First-principles data

Within PBEsol on r²SCAN+rVV10 geometries, a zero-bias MIM junction of FE ZrO2(111) (Pca2_1) with Ru(0001) on both sides (6 cation planes thick, hcp Ru strained to fit the film, abrupt single-domain model, polarization counted from cubic fluorite, with 1 O added for each outermost cation at its top interface) (remark: not checked against measurements) is found to have an interface-averaged electron Schottky barrier in the up-polarized state minus that in the down-polarized state of -0.28 eV and a Eup − E_down per unit area of -0.39 J m-2.
Within PBEsol on r²SCAN+rVV10 geometries, a shorted capacitor of polar (Pca21) Hf0.5Zr0.5O2 (001) between Mo(110) electrodes (8 cation planes thick, ordered alloy, bcc Mo strained to fit the film, abrupt single-domain model, polarization counted from cubic fluorite, with Pt in place of the metal of the electrode's first plane at its top interface) (remark: not checked against measurements; an electrode reconstructed) is found to have an interface-averaged electron Schottky barrier in the up-polarized state minus that in the down-polarized state of 0.63 eV and a Eup − E_down per unit area of -1.19 J m-2.